monoclinic HfO2 (P21/c), La substitutional on Hf next to a Nb substitutional on Hf, q = +1, S = 1/2, approximately C1 symmetry by PBEsol on HSE06 geometries => net spin on all the Hf atoms -0.02 electrons, net spin on all the La atoms 0.03 electrons, net spin on all the Nb atoms 0.00 electrons, net spin on all the O atoms 0.99 electrons